{"formula": "LiHg2InS4", "sg": "I-4", "xc": "AM05", "CBM effective mass [m_e]": 0.16}
{"formula": "CsRb3Pt2Bi2Sb2", "sg": "Cm", "case": "2 + 2 superlattice", "xc": "r²SCAN", "CBM effective mass [m_e]": 0.22}
{"formula": "ReAlSi", "sg": "P4/nmm", "xc": "r2SCAN-L", "remark": "doubtful", "CBM effective mass [m_e]": 0.52}
{"formula": "tetragonal SrMg₂P₂", "sg": "No. 139", "xc": "HSE06", "CBM effective mass [m_e]": 0.28}
{"formula": "rhombohedral Li₂Lu₂Pd₂SiGe", "sg": "No. 160", "case": "1/1 superlattice", "xc": "TPSS", "CBM effective mass [m_e]": 0.35}
{"formula": "triclinic MgMnMo₂O₈", "sg": "No. 2", "case": "2/2 superlattice", "xc": "GGA-PBEsol", "remark": "not the ground state; doubtful", "CBM effective mass [m_e]": 3.96}
{"formula": "monoclinic K₂AlRhSeS₃", "sg": "No. 8", "case": "1/1 superlattice", "xc": "r²SCAN", "CBM effective mass [m_e]": 0.55}
{"formula": "zinc-blende boron phosphide", "measured": "electron mass 0.67 m_e (zincblende, 300 K)", "xc": "mBJ", "CBM effective mass [m_e]": 0.33}